crystal; symmetry; system; theory; remark; result
beta-Ga2O3; C2/m; vacancy of Ga next to interstitial H, on the Ga site with 4 O neighbours at a mean 1.84 Å, net spin 2 μB at charge +2 and 1 μB at charge +1; DD-r2SCAN + one-dimensional multiphonon theory with HSE06 coupling; "the same atoms are lower as another defect; the carrier changes its orbital on the way; one vibration describes it poorly; the host also self-traps holes; from an extrapolated curve; the repulsion is overstated; such values missed their lab check badly, and real capture can be far faster"; direct multiphonon hole capture cross-section at 300 K, charge state +1 1.8e-19 cm²
alpha-Al₂O₃; -; C_Al, net spin 1 μB at charge 0 and 0 μB at charge -1; HISS + one-dimensional multiphonon theory with HSE06 coupling; "it has rearranged away from the named sites; other routes probably dominate; such values missed their lab check badly, and real capture can be far faster"; direct multiphonon hole capture cross-section at 300 K, charge state -1 2.9e-22 cm²